DFT results

Compound	Symmetry	Case	Theory	Remark	Result	lab value
InGaSe2	P-3m1	-	PBEsol+D3	-	theoretical band-gap energy 0.4 eV	-
Cs2ClBr	P4mm	-	PET-MAD-S 1.6 (machine-learned potential)	-	volume per atom 38 Å3/atom	-
Hf3S4Se2	-	sheet, -1.5% in-plane biaxial strain	DFT-PBE	doubtful	average electron effective mass 0.37 mₑ	-
rhombohedral BaTiO3	R3m	+1% uniaxial strain along [0001]	GW (G₀W₀@PBEsol)	-	theoretical E_g^dir 4.809 eV	unstrained BaTiO3 (P4mm): smallest direct gap 3.05 eV (298 K, optical absorption)
Bi3SbSe2Te4	-	sheet, -0.75% in-plane biaxial strain	PET-OMat-S (machine-learned potential)	-	strain energy 0.715 meV per atom; mean in-plane stress (σ_xx + σ_yy)/2 (negative in compression) -0.476 N/m	-
HgBe2SeTe2	Imm2	-	DFT-PBEsol	-	hole effective mass m_h* harmonically averaged over directions 0.219 mₑ	-
TaNb6N7	R-3	-	vdW-DF-cx	-	density of states within about 0.4 eV of the Fermi energy 0.427 states/eV per atom	-
CsKCdSe2	P-4m2	-	vdW-DF-C09	-	bulk modulus K 27 GPa	-
CrFeGe	P-62m	-	PBE+rVV10L	-	theoretical band-gap energy 0.0 eV	-
ZnCd3S4	Cm	P1 site ordering, fraction of unlike pairs = 46%	PBEsol+D3(BJ)	doubtful: it includes the strain energy of another functional's geometry	formation enthalpy -0.7 eV per atom	-
MgCdGa4O8	F-43m	-2% isotropic strain within the (001) plane	SevenNet-0+D3(BJ) (machine-learned potential)	-	strain energy 4.253 meV per atom; average in-plane stress (σ_xx + σ_yy)/2 (tensile > 0) -3.073 GPa	-
Pb5CdTe6	C2/m	-	PW91	-	formation enthalpy -0.4 eV per atom	-